Simulation summary

Task: estimate the PET-OMAD-S (machine-learned potential) result for Cu₂ZrTeS₂ [C2/m].
Answer: energy of formation -0.76 eV per atom

Task: estimate the r2SCAN result for IrAlO₄ [Cmmm].
Answer: energy of formation -1.82 eV per atom

Q: What does r2SCAN give for RbNaHg₂Br₆ [R-3] (remark: doubtful: it includes the strain energy of another functional's geometry)?
A: The energy of formation is -1.18 eV per atom.

Q: What does vdW-DF-cx give for TiTaSb [I4/mmm] (remark: doubtful: it includes the strain energy of another functional's geometry)?
A: The energy of formation is -0.30 eV per atom.